First-principles data

ScIn₂YO₆ (P1, triclinic); SevenNet-0 (machine-learned potential); E_f: -2.57 eV atom⁻¹
V₂CGe MAX phase; SG4; E_f: -0.61 eV atom⁻¹
InTaZr₂ (P4/mmm, tetragonal); PET-OMat-S (machine-learned potential); E_f: -0.13 eV atom⁻¹
SnIn (Pm3̄m, cubic); vdW-DF3-opt2; E_f: 0.02 eV atom⁻¹
Zr₃STe₅ (P3m1, trigonal); LDA; E_f: -1.03 eV atom⁻¹
CsPbCO3F (P-6m2); vdW-DF-cx (remark: doubtful: it includes the strain energy of another functional's geometry); E_f: -1.94 eV atom⁻¹
BaAuInGe2 (I4mm); PBEsol; E_f: -0.49 eV atom⁻¹
AlLaSe₂ (Pmn2₁, orthorhombic); mBEEF; E_f: -1.41 eV atom⁻¹
B2 cadmium(II) oxide; WC; E_f: -0.67 eV atom⁻¹; vs observed: CdO (monteponite, Fm-3m): formation enthalpy -61.7 kcal/mol, or -1.34 eV/atom (298 K)
CoV (Pm-3m); RPA@PBEsol (remark: doubtful: it includes the strain energy of another functional's geometry); E_f: -0.10 eV atom⁻¹
Ge₆STe₅ (C2/m, monoclinic); MACE-MPA-0 (machine-learned potential); E_f: -0.10 eV atom⁻¹
ordered OsSi₀.₇₅Ge₀.₂₅ (R3, rhombohedral); HSE06; E_f: -0.38 eV atom⁻¹
GaAlMg₃O₆ (R3m, rhombohedral); r²SCAN; E_f: -2.70 eV atom⁻¹
CdCa₂TeO₆ (R3, rhombohedral); SevenNet-l3i5+D3(BJ) (machine-learned potential); E_f: -2.05 eV atom⁻¹
La4TeSe3At4 (Cm); HSE06+D3(BJ); E_f: -1.96 eV atom⁻¹
Mg2HfZn3 (P4/mmm); MS2 (remark: doubtful: it includes the strain energy of another functional's geometry); E_f: -0.12 eV atom⁻¹
VMoHfN₃ (Imm2, orthorhombic); RPA@r2SCAN (remark: doubtful: it includes the strain energy of another functional's geometry); E_f: -0.99 eV atom⁻¹
BiInY₆CO (F4̄3m, cubic); LDA; E_f: -1.18 eV atom⁻¹
Al₃Ir₂Mg (P4/mmm, tetragonal); PBEsol; E_f: -0.59 eV atom⁻¹
MgNiP (P-6m2); TM; E_f: -0.52 eV atom⁻¹
Li₂MgSiSe₄ (I4̄2m, tetragonal); SCAN; E_f: -1.12 eV atom⁻¹
Cu2CdSiS2Te2 (C2); rev-vdW-DF2 (remark: doubtful: it includes the strain energy of another functional's geometry); E_f: -0.32 eV atom⁻¹
ScZnAsSe (R3m, rhombohedral); PET-OMat-S (machine-learned potential); E_f: -0.78 eV atom⁻¹
SrMgPd6 (P4/mmm); PET-MAD-S 1.6 (machine-learned potential); E_f: -0.42 eV atom⁻¹
TiZrHf₂N₄ (P4mm, tetragonal); HSE06; E_f: -1.77 eV atom⁻¹
Cd3In3P3SeS2 (Cm); PBEsol; E_f: -0.40 eV atom⁻¹
InScKCsCl₆ (R3, rhombohedral); MACE-MPA-0 (machine-learned potential); E_f: -1.96 eV atom⁻¹
Al₆Zr₂Sc (P6/mmm, hexagonal); SCAN+rVV10 (remark: doubtful: it includes the strain energy of another functional's geometry); E_f: -0.50 eV atom⁻¹
NaBrF₂ (P6₃/mmc, hexagonal); LDA; E_f: -2.06 eV atom⁻¹
Zr₃Lu (P4/mmm, tetragonal); r2SCAN-L (remark: doubtful: it includes the strain energy of another functional's geometry); E_f: 0.08 eV atom⁻¹
Zn₂AgAu₂Ca (P3̄m1, trigonal); HSE06 (remark: doubtful: it includes the strain energy of another functional's geometry); E_f: -0.41 eV atom⁻¹
AlZr₂C (R3m, rhombohedral); r2SCAN+SOC (remark: doubtful: it includes the strain energy of another functional's geometry); E_f: -0.75 eV atom⁻¹